Computed values

We ran DFT-r2SCAN on bismuth dioxide (space group C2/c, No. 15) (under biaxial strain of +3% in the (001) plane) and found that its longest distance from Bi to its first shell of neighbours is 2.315 Å and its strain normal to the (001) plane is -2.842 %.
When bismuth-IV (under biaxial strain of -2.25% in the (010) plane) is calculated with DFT-PBEsol, the longest distance from Bi to its first shell of neighbours is 3.625 Å and the strain normal to the (010) plane is 2.442 %.